Cu2Si2Y (space group I4/mmm) by DFT (r2SCAN) → plasma energy (a) 5.1 eV, plasma energy (c) 5.1 eV
CSi9Ti15 (space group P6_3mc) by DFT (PBEsol) → plasma energy 2.1 eV, root mean square Fermi speed 0.20 ×10⁶ m/s, states of both spins at Fermi level 0.62 per eV per atom, electron phonon coupling lambda 0.36, transport electron phonon coupling 0.37, phonon energy below which half of the transport coupling lies 24 meV
ErMgSn (space group I4/mmm) by DFT (r2SCAN) → plasma energy 3.2 eV, root mean square Fermi speed 0.54 ×10⁶ m/s, coupling weighted logarithmic mean phonon energy 14 meV, coupling weighted root mean square phonon energy 17 meV, lambda times mean square phonon energy 59 meV², phonon energy below which half of lambda lies 16 meV
TmPdSn (space group P-62m) by DFT (r2SCAN) → plasma energy 3.3 eV, root mean square Fermi speed 0.47 ×10⁶ m/s, coupling weighted logarithmic mean phonon energy 9.6 meV, coupling weighted root mean square phonon energy 12 meV, lambda times mean square phonon energy 49 meV², phonon energy below which half of lambda lies 10 meV